Simulation summary

r²SCAN run on trigonal Ga₆SbAs₅ [P31m], substitutional beryllium on the gallium site (BeGa) (site 2 of 3), 1 in every 18 substituted (remark: doubtful) finished: substitution energy E_sub = 0.6 eV